First-principles data

Task: estimate the HSE06 ΔSCF on r2SCAN geometries result for a vacancy–Nb defect pair (V_O–Nb_Zr) in baddeleyite (zirconium(IV) oxide) (charge +1, on the O site with 3 Zr at 2.05 to 2.16 Å, atom: Zr with 6 O at 2.03 to 2.27 Å, 2.1 Å from the defect) (remark: such values missed their lab check, which had only other elements).
Answer: core-level Zr 3d binding-energy shift (relative to the perfect crystal) -0.60 eV

Task: estimate the HSE06 hybrid DFT result for C on Si's site next to Ge on Si's site in α-quartz SiO2 in P3221 (net spin 1 μB at charge -1 and 0 μB at charge -2) (remark: one charge is never the lowest (negative U); the same atoms are lower as another defect; such values missed their lab check).
Answer: emission width at 0 K (hole capture at charge -2) 0.63 eV

Task: estimate the PBEsol (partly with r2SCAN force constants) + T-matrix result for interstitial P in cubic BAs in F-43m (charge -1) (remark: not checked against measurements; from a small supercell, whose images affect the defect strongly).
Answer: lowest resonant phonon-scattering frequency (sharp or broad, from the scattering phase shifts) 3.6 THz

Task: estimate the LAK on r2SCAN geometries result for an In atom (bonded to 6 O; 3.84 Å from the defect) at interstitial H (charge -1; as H on metal; nearest metals Zn at 1.6 Å, In at 2.2 Å, Zn at 2.4 Å, Zn at 3.1 Å and In at 3.3 Å) in amorphous oxide of In and Zn in the atomic ratio 1:2 (remark: such values missed their lab check, which had only other elements; a learned potential made the glass; usually not the lowest form at this charge).
Answer: quadrupole coupling C_Q of ¹¹⁵In 99 MHz

Task: estimate the optB88-vdW//rev-vdW-DF2 result for Si2H6(ads) → SiH3SiH2(ads) + H(ads) on Si-terminated tetragonal WSi2(112), CH3-precovered at 4.8 nm⁻² (slab cell with a surface area of 1.24 nm²) (remark: the same calculation in rev-vdW-DF2 missed its lab check on clean surfaces' barriers).
Answer: activation barrier from the adsorbed reactant 0.79 eV, energy of the transition state relative to the gas-phase reactant 0.44 eV and energy of the transition state less that on the clean surface, both relative to the gas 0.53 eV

Task: estimate the HSE06 ΔSCF on r2SCAN geometries result for an O atom (of a hydroxyl; neighbours Ga at 1.91 Å (which has 4 O), Zn at 2.00 Å (4 O), In at 2.47 Å (7 O); H at 0.981 Å; 0.98 Å from the defect) at interstitial H (charge -1; as a hydroxyl; nearest metals Ga at 2.2 Å, Zn at 2.3 Å, In at 2.4 Å, In at 3.0 Å and In at 3.0 Å) in amorphous In-Ga-Zn-O (In:Ga:Zn = 2:1:1) (remark: a learned potential made the glass; it may ionize in a larger cell; metals trap two of the electrons, and in HSE06 such forms are almost never as stable as charge +1; without the cell's charged background, about 0.2 eV higher per unit of positive charge).
Answer: core-level O 1s binding-energy shift (relative to its element's mean in the defect-free film) 1.25 eV

Q: What does optB88-vdW on rev-vdW-DF2 geometries give for an ordered monolayer of the aminosilane C14H16F17NSi (O-H* + R-SiMe2(NMe2) → O-SiMe2R* + HNMe2, R = 1H,1H,2H,2H-perfluorodecyl) on Si(111), with one OH on each top Si atom (2-molecule cell, 3.13 molecules/nm²) (remark: not checked against measurements)?
A: The reaction energy per molecule (from the uncoated surface and the gas, negative if favourable) is -1.56 eV.

Task: estimate the harmonic transition-state theory on optB88-vdW//rev-vdW-DF2 result for *HCHO → *HCO + *H on CO*-precovered Mo(110), 12.5 CO* nm⁻² (slab cell with a surface area of 1.12 nm²) (remark: the same calculation in rev-vdW-DF2 missed its lab check on clean surfaces' barriers; the barrier may be too high, as the path starts above the reactants' lowest state).
Answer: log10 of the forward rate constant in s⁻¹ (200 °C) 7.7, log10 of the forward rate constant in s⁻¹ (300 °C) 8.7, log10 of the forward rate constant in s⁻¹ (400 °C) 9.4 and log10 of the backward rate constant in s⁻¹ (300 °C, per site at unit coverages) 6.7

Task: estimate the transition-state theory with Eckart tunneling on ωB97M-V//ωB97X-D3(BJ) result for the gas-phase reaction of Nb(N(CH3)2)5 with H2O2 to form Nb(N(CH3)2)4(OOH) and HN(CH3)2 (remark: this method missed its lab check on rates; part of the path wasn't followed, so the barrier may be higher; overstated, as the saddle lies below the reactants).
Answer: log10 of the rate constant in cm³ molecule⁻¹ s⁻¹ (100 °C, high-pressure limit) -11.4, log10 of the rate constant in cm³ molecule⁻¹ s⁻¹ (200 °C, high-pressure limit) -12.2, log10 of the rate constant in cm³ molecule⁻¹ s⁻¹ (300 °C, high-pressure limit) -12.7 and log10 of the rate constant in cm³ molecule⁻¹ s⁻¹ (400 °C, high-pressure limit) -13.0

Q: What does binary-encounter-Bethe (BEB) theory on G0W0 levels//ωB97X-D3(BJ) give for gaseous BMe2(NH2) (name: aminodimethylborane) (remark: not checked against measurements)?
A: The electron energy at the peak of the ionization cross section is 73 eV.

Q: What does rev-vdW-DF2 give for CHCHCHCHCH* + O* -> CHCHCCHCH* + OH* on Rh (100) (remark: not checked against measurements)?
A: The reaction energy (each species adsorbed separately) is -0.44 eV.

Q: What does rev-vdW-DF2 with HSE06 band edges give for Nb on Zr's site in ZrSiO4 in I41/amd (with the pure elements as reservoirs) (remark: not checked against measurements)?
A: The formation energy with Fermi level in mid gap is 2.85 eV and the most stable charge with Fermi level in mid gap is 1 e.

Q: What does r2SCAN-D4//ωB97X-D3(BJ) give for gas-phase ligand exchange between WCl6 and GeH4 to form WHCl5 and GeH3Cl (remark: not checked against measurements; part of the path wasn't followed, so the barrier may be higher)?
A: The activation enthalpy at 298 K (from separated reactants, singlet path) is 113.6 kJ/mol.

Task: estimate the ωB97M-V/SMD//B3LYP-D4 result for the F⁻ cleavage of the Si-O bond in Si(CH2CH2CF3)(CH3)2-OSiH3 in aqueous solution, a cluster representing a silylated oxide or low-k film (3 added explicit waters, c(etchant) = 1 mol/L, along the associative path) (remark: this method missed its lab check).
Answer: gas-phase electronic part of the Gibbs energy barrier at 25 °C -67.6 kJ/mol, continuum solvation part of the Gibbs energy barrier at 25 °C 78.8 kJ/mol, zero-point part of the Gibbs energy barrier at 25 °C 11.4 kJ/mol, thermal enthalpy part of the Gibbs energy barrier at 25 °C -2.9 kJ/mol and entropic (-TΔS) part of the Gibbs energy barrier at 25 °C 65.3 kJ/mol

Q: What does r2SCAN meta-GGA give for Ge on C's site next to interstitial C in C in Fd-3m (charge -2, Cs symmetry, local vibrational mode: the 3rd highest of 5 found about its light atoms, mostly of atoms other than the defect's C) (remark: the defect has a further local mode, which wasn't calculated)?
A: The isotope shift of the harmonic wavenumber (¹³C in place of ¹²C at a C 1.33 Å from the defect's C) is -17.4 cm-1.

Task: estimate the harmonic transition-state theory on RPBE//rev-vdW-DF2 result for the reaction AlH3(N(CH3)3)* → AlH3* + N(CH3)3* on Al-terminated Al3Ti(110) precovered with 17.9 Ti per nm² (1.4 nm² cell) (remark: the program warned about an electronic state; an adsorbed state may be short-lived; it may split as it lands; the surface itself rearranges; may be too fast, as any rise to the separated fragments isn't counted; further bonds break past the saddle).
Answer: log10 of the forward rate constant in s⁻¹ (200 °C) 9.3, log10 of the forward rate constant in s⁻¹ (300 °C) 10.2 and log10 of the forward rate constant in s⁻¹ (400 °C) 10.8

Q: What does r2SCAN meta-GGA give for a V_O–La complex (2 La in place of 2 Hf adjacent to the vacancy) near the HfO2/SiO2 interface (both amorphous) (z = 2.7 Å into amorphous HfO2, with z = 0 at interface 1) (remark: one site in one model; shallow levels aren't counted; includes a wider rearrangement of the stack)?
A: The stable charge with the Fermi level at the VBM of amorphous HfO2 is 2 e and the stable charge with the Fermi level at the CBM of amorphous HfO2 is -1 e.

Task: estimate the rev-vdW-DF2 result for Al(Me-amd)Cl adsorbed on Al/Ru-terminated RuAl(110) (Me-amd: N,N'-dimethylacetamidinate).
Answer: C-C bond length within the adsorbate 1.49 Å and Al-Cl bond length within the adsorbate 2.16 Å

Task: estimate the B3LYP-D4/C-PCM with 12 explicit outer waters result for [CeBr(H2O)8]3+ in water (tricapped trigonal prismatic, singlet).
Answer: mean bond length from Ce to Br 2.883 Å, mean bond length from Ce to water 2.475 Å, number of hydrogen bonds donated to the outer waters 12 and number of hydrogen bonds accepted from the outer waters 2

Task: estimate the rev-vdW-DF2 result for CH3F/Mo5Si3(110) (Si-terminated).
Answer: C-H bond length within the adsorbate 1.10 Å and C-F bond length within the adsorbate 1.41 Å

Q: What does DFT (PBEsol) give for a single Ti adatom at a B step (with a triangular microfacet) of Pt(111) (remark: the same calculation in r2SCAN+rVV10 missed its lab check on metal adatoms; one such structure, met by chance)?
A: The adsorption energy from the free atom, once it has entered or rearranged the surface is -8.195 eV.

Q: What does r2SCAN-D4//ωB97X-D3(BJ) give for the reactant-side complex (gas-phase protolysis, Nb(OH)2F3 + H2O → Nb(OH)3F2 + HF) (S = 0) (remark: not checked against measurements)?
A: The enthalpy at 298 K relative to the separated reactants is -66.0 kJ/mol.

Q: What does G0W0@ωB97X-D3(BJ)//ωB97X-D3(BJ) give for gaseous SiMe(OH) (name: hydroxo(methyl)silicon)?
A: The binding energy of occupied level 7 (counted from the highest, with levels of like energy grouped) is 18.4 eV.

Task: estimate the HSE06 on r2SCAN geometries result for an O atom (bonded to 3 Ga; 3.48 Å from the defect) at an O vacancy (charge +2; the missing O was bonded to 1 In, 1 Ga and 1 Zn; nearest metals Ga at 1.9 Å, Zn at 2.1 Å, In at 3.0 Å, In at 3.1 Å and In at 3.4 Å) in amorphous In-Ga-Zn-O (In:Ga:Zn = 1:2:1) (remark: such values missed their lab check; a learned potential made the glass; the structure isn't a minimum in HSE06; includes a lasting rearrangement of the glass).
Answer: quadrupole coupling C_Q of ¹⁷O 4.78 MHz

Task: estimate the r2SCAN meta-GGA result for a S–Ca defect pair (S_O–Ca_Hf) in monoclinic hafnium(IV) oxide in P21/c (most stable geometry for each charge state) (remark: not checked against measurements).
Answer: transition level above valence band (0/-2) 1.89 eV, pressure coefficient of the transition level's height above the valence band (0/-2) -20 meV/GPa and pressure coefficient of the transition level's depth below the conduction band (0/-2) 25 meV/GPa

Q: What does r2SCAN molecular dynamics give for the recoil ejection of O from the surface of initially bare cubic TaN(100), then modified (N replaced by O: 7.8 per nm²) (outermost surface O, 2-fold coordinated to Ta, one run after a 9.367 eV kick straight out along the normal, lateral cell area 0.77 nm², 0 K)?
A: The rise of the O (at 5.24 fs) is 0.54 Å, the rise of the O (at 11.57 fs) is 1.06 Å, the rise of the O (at 20.23 fs) is 1.58 Å, the rise of the O (at 29.6 fs) is 2.02 Å, the rise of the O (at 44.1 fs) is 2.53 Å and the rise of the O (at 60.89 fs) is 3.01 Å.

Q: What does r2SCAN ΔSCF on r2SCAN+rVV10 geometries give for a Cl atom (bonded to 3 Cu of the surface; one of 2 alike) of the adsorbed product of the step MoCl4* → MoCl3* + Cl* (earlier: MoCl5 dissociates at its bond to Cl) on clean Cu(111) surface (adsorbed at an areal density of 1.14/nm²) (remark: not checked against measurements; the product may have lower forms)?
A: The core-level Cl 2p3/2 binding-energy shift (relative to Cl bonded to H in gaseous HCl, after adding the adsorbate-free surface's work function) is -4.25 eV, the initial-state part of the Cl 2p3/2 shift (relative to Cl bonded to H in gaseous HCl, after adding the adsorbate-free surface's work function) is 0.10 eV and the final-state (screening) part of the Cl 2p3/2 shift (relative to Cl bonded to H in gaseous HCl, after adding the adsorbate-free surface's work function) is -4.35 eV.

Task: estimate the r2SCAN molecular dynamics result for the Ga PKA in ordered In0.5Ga0.5As (CuAu-ordered zinc-blende lattice, recoiling atom coordinated by 4 As, 144-atom supercell at 0 K, launched along [-0.75 1 0.93] (65° from the nearest bonded neighbour), 2.0 Å impact parameter on the In atom 3.6 Å ahead).
Answer: farthest excursion of the struck atom (after a recoil of 6.91 eV) 3.26 Å, farthest excursion of the struck atom (after a recoil of 7.57 eV) 4.01 Å and farthest excursion of the struck atom (after a recoil of 8.29 eV) 5.11 Å

Q: What does r2SCAN meta-GGA give for GaP (F-43m) at 6.25% Be occupancy of the Ga site (1.5×10²¹ Be atoms per cm³) (periodic charge-neutral doping, pristine r2SCAN lattice constants) (remark: not checked against measurements)?
A: The change from spin-orbit coupling in the Fermi level's depth in the band (undoped host with as many holes in rigid bands) is 0.027 eV.

Task: estimate the HSE06 hybrid DFT result for a Zr–Hf defect pair (Zr_Al–Hf_Al) in wurtzite aluminium nitride in P63mc (charge 0, spin 1, about Cs symmetry, nucleus: Al with 4 N at 1.85 to 1.89 Å, 3.23 Å from the atom with the most spin, mean of 2 alike) (remark: the ground state is unsure; the isotropic part lacks core polarization).
Answer: principal ²⁷Al hyperfine value (smallest in size) 10.5 MHz, principal ²⁷Al hyperfine value (middle in size) 10.9 MHz and principal ²⁷Al hyperfine value (largest in size) 13.1 MHz

Task: estimate the r2SCAN meta-GGA result for La interstitial in a-Ru37Ta37N26 (largest-void insertion with ionic relaxation, mean of the per-site values) (remark: a learned potential made the glass).
Answer: Bader charge of La (at rest) 1.48 e, Bader volume of La (at rest) 18.4 Å³, magnetic moment of La (at rest) 0 μB and distance from La to its nearest atom (at rest) 2.39 Å

Q: What does HSE06 hybrid DFT give for a Zn–Al defect pair (Zn_Ga–Al_Ga) in beta-gallium sesquioxide (charge +1, spin 1, on the Ga site with 4 O at a mean 1.84 Å and the Ga site with 6 O at a mean 2.00 Å, about C1 symmetry, nucleus: Ga with 4 O at 1.82 to 1.92 Å, 1.92 Å from the atom with the most spin) (remark: the isotropic part lacks core polarization)?
A: The isotropic ⁶⁹Ga hyperfine coupling a is -31.4 MHz and the axial ⁶⁹Ga hyperfine coupling b (A∥ = a + 2b) is -0.49 MHz.